First-principles data

When La on Zr's site next to W on Hf's site in HfZrO4 (Pc) (polar orthorhombic phase, Hf and Zr in alternate (001) planes, charge -3, spin 1, about C1 symmetry, nucleus: O with 1 Hf at 2.06 Å, 1 W at 2.11 Å, 1 Zr at 2.12 Å and 1 La at 2.65 Å, 2.11 Å from the atom with the most spin) is calculated with r2SCAN on HSE06 geometries, the quadrupole coupling eQVzz/h of ¹⁷O is -2.41 MHz and the net spin on the atom (in its Voronoi cell) is 0.082 electrons.
When a nearest-neighbor Ge_{Al}–Ge_{Al} pair in alpha-aluminum oxide (charge +1, spin 1/2, about C3 symmetry, nucleus: O with 3 Al at 1.85 to 2.00 Å and 1 Ge at 1.89 Å, 1.89 Å from the atom with the most spin, mean of 3 alike) is calculated with PBEsol on HSE06 geometries (remark: this charge is never the stable one; the sign means little, as η is near 1), the quadrupole coupling eQVzz/h of ¹⁷O is 2.64 MHz.
When a nearest-neighbor H_{i}–Y_{Hf} pair in ferroelectric orthorhombic hafnia (charge -1, spin 1/2, about C1 symmetry, nucleus: O with 1 H at 1.53 Å, 2 Hf at 2.07 to 2.14 Å and 1 Y at 2.19 Å, 1.53 Å from the atom with the most spin) is calculated with r2SCAN on HSE06 geometries (remark: this charge is never the stable one; the electron may be partly the host's own), the quadrupole coupling eQVzz/h of ¹⁷O is -3.99 MHz and the net spin on the atom (in its Voronoi cell) is 0.265 electrons.
When a nearest-neighbor N_{O}–Hf_{Zr} pair in monoclinic zirconium dioxide (P21/c) (charge 0, spin 1/2, on the O site with 3 Zr at a mean 2.09 Å, about C1 symmetry, nucleus: O with 3 Zr at 2.04 to 2.17 Å, 2.79 Å from the atom with the most spin) is calculated with PBEsol on HSE06 geometries (remark: this charge is never the stable one; the sign means little, as η is near 1), the quadrupole coupling eQVzz/h of ¹⁷O is -0.93 MHz.
When a nearest-neighbor Zr_{Si}–C_{O} pair in α-quartz silica (charge +1, spin 1/2, about C1 symmetry, nucleus: O with 1 C at 1.35 Å and 1 Si at 1.65 Å, 1.35 Å from the atom with the most spin) is calculated with r2SCAN on HSE06 geometries (remark: a lower, rearranged state exists), the quadrupole coupling eQVzz/h of ¹⁷O is -9.43 MHz and the net spin on the atom (in its Voronoi cell) is 0.126 electrons.
We ran r2SCAN on HSE06 geometries on a nearest-neighbor S_{O}–S_{O} pair in β-gallium(III) oxide (charge +1, spin 1/2, on the O site with 3 Ga at a mean 1.91 Å and the O site with 3 Ga at a mean 1.91 Å, about Ci symmetry, nucleus: O with 3 Ga at 1.84 to 1.95 Å, 3.14 Å from the atom with the most spin, mean of 2 alike) (remark: this charge is never the stable one) and found that its quadrupole coupling eQVzz/h of ¹⁷O is 5.20 MHz and its net spin on the atom (in its Voronoi cell) is 0.015 electrons.
When a nearest-neighbor Y_{Hf}–Y_{Hf} pair in hafnon (hafnium silicate) (charge 0, spin 1, about C2h symmetry, nucleus: O with 1 Si at 1.60 Å and 2 Hf at 2.13 to 2.29 Å, 2.67 Å from the atom with the most spin, mean of 4 alike) is calculated with r2SCAN on HSE06 geometries (remark: the sign means little, as η is near 1), the quadrupole coupling eQVzz/h of ¹⁷O is 2.08 MHz.
When Rh_{Ge} in rutile germania (charge +1, spin 1, about D2h symmetry, nucleus: O with 2 Ge at 1.89 to 1.95 Å and 1 Rh at 1.91 Å, 1.91 Å from the atom with the most spin, mean of 4 alike) is calculated with r2SCAN on HSE06 geometries, the quadrupole coupling eQVzz/h of ¹⁷O is 5.25 MHz and the net spin on the atom (in its Voronoi cell) is 0.157 electrons.